We ran r2SCAN on NbW<sub>2</sub>MoSi<sub>8</sub> (Cmmm) and found that its λ<sub>ep</sub> is 0.230 and its electron mean free path at 300 K is 10.81 nm.
We ran PBEsol on SrPt<sub>4</sub>Ag (F-43m) (cell parameters taken from CaPt<sub>4</sub>Ag) and found that its λ<sub>ep</sub> is 0.361 and its electron mean free path at 300 K is 6.475 nm.